First-principles data

Compound  Symmetry  Case  Theory  Result
orthorhombic FeCoSi  #62  -  vdW-DF2  density of states within about 0.4 eV of the Fermi energy 1.183 states/eV per atom; degree of spin polarisation around EF -15.14 %; largest atomic spin magnetic moment 0.573 μB
cubic HfZrCr4  #216  neutral Zr-on-Hf antisite defect, 24-atom host supercell  r²SCAN-L  density of states within about 0.4 eV of the Fermi energy 0.816 states/eV per atom